First-principles data

- Bi2Pb4Te2Se5 (space group #166): r2SCAN+rVV10 electron occupation of the 5s subshell per tellurium atom 1.9, band center ε_5s − E_VBM of occupied Te states -10.76 eV, electron occupation of the 5p subshell per tellurium atom 4.3, band center ε_5p − E_VBM of occupied Te states -2.28 eV, electron occupation of the 4p subshell per selenium atom 4.6, band center ε_4p − E_VBM of occupied Se states -2.48 eV
- V12NiGe3 (space group Pmmm): r2SCAN electron occupation of the 3d subshell per vanadium atom 4.0, centre of gravity of the occupied V 3d states with respect to the Fermi energy -1.64 eV, electron occupation of the 3d subshell per nickel atom 8.7, centre of gravity of the occupied Ni 3d states with respect to the Fermi energy -2.69 eV, electron occupation of the 4s subshell per germanium atom 1.3, centre of gravity of the occupied Ge 4s states with respect to the Fermi energy -9.75 eV
- MnHfAs2 (space group #164): r2SCAN resistivity × MFP, worst axis 39.1 ×10⁻¹⁶ Ω m², current spin polarization 13 %
- Sn4Pt4La3 (space group #71): r2SCAN volume-normalized absorption cross section of a small nanosphere in water (400–700 nm) 15 μm²/μm³, volume-normalized absorption cross section of a small nanosphere in water (700–1350 nm) 5.5 μm²/μm³
- Ni2WSi3 (space group #26): r2SCAN PDOS(EF) of tungsten 5d orbitals per eV per atom of W 0.35, PDOS(EF) of nickel 3d orbitals per eV per atom of Ni 0.21, PDOS(EF) of silicon 3p orbitals per eV per atom of Si 0.11
- ScAuZn4 (space group P6/mmm): r2SCAN hyperbolic bandwidth 0.00 eV, mean ε2 over 800–2500 nm (interband only, no Drude term) 51
- AcBaON (space group #29): r2SCAN+rVV10 shortest Ac–O distance 2.50 Å, shortest Ac–N distance 2.54 Å, shortest Ba–O distance 2.63 Å
- Au2MnMgO6 (space group #15): r2SCAN+U modulus of elasticity in shear 58.3 GPa, modulus of elasticity 146 GPa, Poisson's coefficient ν 0.25, density 8.06 g/cm^3, bulk modulus under hydrostatic loading 78.3 GPa, universal elastic anisotropy index 2.1
- V3Tl2Br8 (space group #12): HSE06 theoretical Eg 3.39 eV
- RuNbTe (space group #166): r2SCAN+rVV10 modulus of elasticity in shear 28.3 GPa, modulus of elasticity 72.8 GPa, Poisson's coefficient ν 0.29, density 7.77 g/cm^3, bulk modulus under hydrostatic loading 43.3 GPa, universal elastic anisotropy index 4.9
- NpEu6O12 (space group #148): r2SCAN Pugh's ratio B/G 2.24, speed of sound (longitudinal) 5.25 km/s, vt 2.78 km/s, vm 3.11 km/s, θD 377 K, minimum lattice thermal conductivity κ_min 1.0 W/m-K
- CuClF (space group #59): r2SCAN+U+rVV10 magnitude of the Cl quadrupole coupling constant 28.0 MHz, max. NQR freq. (Cl) 14.2 MHz, Vzz(F) 4.09 ×10²¹ V/m², EFG asymmetry (F) 0.43